TiZrCN (space group P4/mmm), [100] axis strained uniaxially by -1.5% by SevenNet-0 (machine-learned potential) -> strain energy Es 2.539 meV atom⁻¹, uniaxial tensile stress (negative in compression) -4.709 GPa
Co5Cu3 (space group Fmm2), -1% biaxial strain in the (010) plane by MEAM (force field) -> strain energy Es 2.316 meV atom⁻¹, average in-plane stress (tensile positive) -3.294 GPa